Au2CuGe4 (space group R-3m, rhombohedral)
functional: r2SCAN
near-Fermi-level density of states (DOS, window half-width ≈ 0.2 eV): 0.378 states/eV per atom

uranium trisilicide (space group Pm-3m, cubic)
functional: LDA
near-Fermi-level density of states (DOS, window half-width ≈ 0.2 eV): 0.793 states/eV per atom
mean Fermi velocity ⟨vF⟩: 4.259 10⁵ m/s

In3Al2N3As2 (space group Cm, monoclinic)
functional: rSCAN
near-Fermi-level density of states (DOS, window half-width ≈ 0.2 eV): 0.053 states/eV per atom

Co2Sn3 (space group P-3m1, trigonal)
functional: HSE06
near-Fermi-level density of states (DOS, window half-width ≈ 0.2 eV): 0.275 states/eV per atom

WNb (space group Cmm2, orthorhombic)
functional: PBEsol
near-Fermi-level density of states (DOS, window half-width ≈ 0.2 eV): 0.644 states/eV per atom

Sn7C (space group Pmm2, orthorhombic)
functional: MS2
near-Fermi-level density of states (DOS, window half-width ≈ 0.2 eV): 0.182 states/eV per atom

Ti3C2N (space group Immm, orthorhombic), at 9 GPa
functional: r2SCAN
near-Fermi-level density of states (DOS, window half-width ≈ 0.2 eV): 0.240 states/eV per atom

W2IrPtNi2 (space group P4mm, tetragonal), on the lattice of W2CoPtNi2
functional: HLE17
remark: doubtful
near-Fermi-level density of states (DOS, window half-width ≈ 0.2 eV): 0.935 states/eV per atom

δ-Al3Ni2 (space group P-3m1, trigonal), +4.5% shear strain between [1-100] and [11-20]
functional: HSE06
near-Fermi-level density of states (DOS, window half-width ≈ 0.2 eV): 0.205 states/eV per atom

Ta5Mn3 (space group P4/mmm, tetragonal), +2.25% uniaxial strain along [001], other dimensions held
functional: PBEsol
near-Fermi-level density of states (DOS, window half-width ≈ 0.2 eV): 0.380 states/eV per atom
strain energy: 8.371 meV per atom
applied uniaxial stress (σ > 0 for tension): 8.172 GPa

Hf2CS MAX phase (space group P63/mmc)
functional: HSE06
near-Fermi-level density of states (DOS, window half-width ≈ 0.2 eV): 0.138 states/eV per atom

Ni2CuPb (space group Fm-3m)
functional: r2SCAN
near-Fermi-level density of states (DOS, window half-width ≈ 0.2 eV): 0.555 states/eV per atom
mean Fermi velocity ⟨vF⟩: 6.060 10⁵ m/s

Hf5Pd (space group Cmmm, orthorhombic)
functional: rVV10
near-Fermi-level density of states (DOS, window half-width ≈ 0.2 eV): 1.211 states/eV per atom

Pt2Si3 (space group P63/mmc), +2% biaxial strain in the (10-10) plane
functional: PBEsol
near-Fermi-level density of states (DOS, window half-width ≈ 0.2 eV): 0.301 states/eV per atom
strain energy: 9.259 meV per atom
mean in-plane stress (negative in compression): 4.741 GPa

Ag7Zn3 (space group C2/m, monoclinic), -2% biaxial strain in the (001) plane
functional: r2SCAN+D4
near-Fermi-level density of states (DOS, window half-width ≈ 0.2 eV): 0.235 states/eV per atom
strain energy: 4.464 meV per atom
mean in-plane stress (negative in compression): -2.384 GPa

C15 PuNi2
functional: PBEsol
remark: doubtful: the average over energy may be far from the value at the Fermi level itself, and can even change the other way
near-Fermi-level density of states (DOS, window half-width ≈ 0.2 eV): 2.313 states/eV per atom